DFT results

With r2SCAN, we obtain for Hf3TaZn2 (space group P4/mmm, No. 123) an average Bader volume of Hf of 16.6 Å3, an average Bader volume of Ta of 23.3 Å3 and an average Bader volume of Zn of 19.3 Å3. With r2SCAN+U, we obtain for FeV2O6 (space group P2_1/c, No. 14) an average Bader volume of Fe of 7.6 Å3, an average Bader volume of V of 6.6 Å3 and an average Bader volume of O of 11.4 Å3. With r2SCAN, we obtain for K2UGeO6 (space group P4_2/m, No. 84) an average Bader volume of K of 19.6 Å3, an average Bader volume of U of 14.8 Å3, an average Bader volume of Ge of 8.4 Å3 and an average Bader volume of O of 16.7 Å3. With r2SCAN, we obtain for Hf6NbIn5 (space group Cmmm) an average Bader volume of Hf of 18.4 Å3, an average Bader volume of Nb of 21.3 Å3 and an average Bader volume of In of 24.5 Å3. Calculations on RaOs2F12 (space group P-1) with r2SCAN+rVV10 yield an average Bader volume of Ra of 26.1 Å3, an average Bader volume of Os of 10.3 Å3 and an average Bader volume of F of 13.8 Å3. Calculations on WTeSe (space group P-6m2, No. 187) with r2SCAN+rVV10 yield an average Bader volume of W of 15.5 Å3, an average Bader volume of Te of 28.5 Å3 and an average Bader volume of Se of 25.1 Å3. With r2SCAN, we obtain for HgZn2S3 (space group Fdd2) an average Bader volume of Hg of 24.1 Å3, an average Bader volume of Zn of 13.3 Å3 and an average Bader volume of S of 26.0 Å3. Calculations on C17H17N3O3 (space group P-1, No. 2) with r2SCAN+rVV10 yield an average Bader volume of C of 9.0 Å3, an average Bader volume of H of 6.2 Å3, an average Bader volume of O of 15.5 Å3 and an average Bader volume of N of 14.8 Å3. Calculations on Ti4FePt5 (space group P4/mmm, No. 123) with r2SCAN yield an average Bader volume of Ti of 9.5 Å3, an average Bader volume of Fe of 10.9 Å3 and an average Bader volume of Pt of 21.0 Å3. With r2SCAN+rVV10, we obtain for SrAgScTe3 (space group Pnma, No. 62) an average Bader volume of Ag of 20.8 Å3, an average Bader volume of Sr of 20.2 Å3, an average Bader volume of Sc of 11.9 Å3 and an average Bader volume of Te of 40.4 Å3. With r2SCAN+rVV10, we obtain for C17H17ClO4 (space group P-1) an average Bader volume of C of 9.3 Å3, an average Bader volume of H of 6.2 Å3, an average Bader volume of O of 15.0 Å3 and an average Bader volume of Cl of 29.7 Å3. With r2SCAN+rVV10, we obtain for Ca2SnSe4 (space group Pbam, No. 55) an average Bader volume of Ca of 14.1 Å3, an average Bader volume of Sn of 17.2 Å3 and an average Bader volume of Se of 33.9 Å3. Calculations on TaNb2Zn (space group P4/mmm, No. 123) with r2SCAN yield an average Bader volume of Ta of 18.3 Å3, an average Bader volume of Nb of 16.9 Å3 and an average Bader volume of Zn of 16.0 Å3. Calculations on Pd2Pt6Cu (space group P-6m2, No. 187) with r2SCAN yield an average Bader volume of Pd of 14.2 Å3, an average Bader volume of Pt of 16.0 Å3 and an average Bader volume of Cu of 10.8 Å3. Calculations on Ba4Ag2Au (space group C2/m) with r2SCAN yield an average Bader volume of Ba of 40.9 Å3, an average Bader volume of Ag of 40.2 Å3 and an average Bader volume of Au of 49.0 Å3. With r2SCAN, we obtain for BaZn2AlSi (space group I4mm, No. 107) an average Bader volume of Ba of 25.4 Å3, an average Bader volume of Zn of 19.7 Å3, an average Bader volume of Al of 16.0 Å3 and an average Bader volume of Si of 26.5 Å3. With r2SCAN+rVV10, we obtain for C11H9NO2 (space group P-1) an average Bader volume of C of 9.7 Å3, an average Bader volume of H of 6.1 Å3, an average Bader volume of O of 16.5 Å3 and an average Bader volume of N of 15.7 Å3. Calculations on AgScS2 (space group R3m, No. 160) with r2SCAN yield an average Bader volume of Ag of 19.2 Å3, an average Bader volume of Sc of 10.0 Å3 and an average Bader volume of S of 24.5 Å3. With r2SCAN+U, we obtain for Ba2MnNbO6 (space group Pnma, No. 62) an average Bader volume of Ba of 21.1 Å3, an average Bader volume of Mn of 8.1 Å3, an average Bader volume of Nb of 8.9 Å3 and an average Bader volume of O of 12.6 Å3. With r2SCAN, we obtain for Cu6TiVSe8 (space group P-4m2, No. 115) an average Bader volume of Cu of 14.8 Å3, an average Bader volume of Ti of 9.9 Å3, an average Bader volume of V of 10.1 Å3 and an average Bader volume of Se of 30.7 Å3. With r2SCAN+rVV10, we obtain for Ba3SiO (space group Imma, No. 74) an average Bader volume of Ba of 28.7 Å3, an average Bader volume of Si of 49.6 Å3 and an average Bader volume of O of 16.0 Å3. Calculations on SrNi(CO3)2 (space group R-3, No. 148) with r2SCAN+U yield an average Bader volume of Sr of 16.8 Å3, an average Bader volume of Ni of 8.9 Å3, an average Bader volume of C of 3.2 Å3 and an average Bader volume of O of 13.6 Å3. With r2SCAN, we obtain for BaMoRuP2 (space group I-4m2, No. 119) an average Bader volume of Ba of 26.2 Å3, an average Bader volume of Mo of 15.7 Å3, an average Bader volume of Ru of 18.1 Å3 and an average Bader volume of P of 21.7 Å3. With r2SCAN, we obtain for La2Ir3PtAs4 (space group P-4m2, No. 115) an average Bader volume of La of 20.4 Å3, an average Bader volume of Ir of 20.7 Å3, an average Bader volume of Pt of 20.7 Å3 and an average Bader volume of As of 16.6 Å3. Calculations on LaMg3Ag2 (space group C2/m, No. 12) with r2SCAN yield an average Bader volume of La of 26.6 Å3, an average Bader volume of Mg of 10.4 Å3 and an average Bader volume of Ag of 42.5 Å3. With r2SCAN, we obtain for Cs2UO4 (space group I4/mmm, No. 139) an average Bader volume of Cs of 34.4 Å3, an average Bader volume of U of 14.3 Å3 and an average Bader volume of O of 15.5 Å3. Calculations on ScCoRhSn (space group F-43m, No. 216) with r2SCAN yield an average Bader volume of Sc of 10.0 Å3, an average Bader volume of Co of 14.7 Å3, an average Bader volume of Rh of 20.3 Å3 and an average Bader volume of Sn of 18.6 Å3. With r2SCAN+rVV10, we obtain for Cs2Cd3Te4 (space group Ibam) an average Bader volume of Cs of 40.1 Å3, an average Bader volume of Cd of 23.6 Å3 and an average Bader volume of Te of 47.6 Å3. Calculations on MoFe14Ga (space group Cmmm, No. 65) with r2SCAN yield an average Bader volume of Mo of 14.6 Å3, an average Bader volume of Fe of 11.8 Å3 and an average Bader volume of Ga of 13.1 Å3. With r2SCAN+U, we obtain for Ca2CoTe4O10Cl2 (space group P-1, No. 2) an average Bader volume of Ca of 12.1 Å3, an average Bader volume of Co of 9.5 Å3, an average Bader volume of Te of 18.9 Å3, an average Bader volume of Cl of 29.7 Å3 and an average Bader volume of O of 14.9 Å3. With r2SCAN, we obtain for LaY5Au4 (space group P4/mmm) an average Bader volume of La of 40.3 Å3, an average Bader volume of Y of 18.0 Å3 and an average Bader volume of Au of 31.6 Å3. Calculations on Ag7NbS6 (space group P1) with r2SCAN yield an average Bader volume of Ag of 19.5 Å3, an average Bader volume of Nb of 13.4 Å3 and an average Bader volume of S of 24.9 Å3.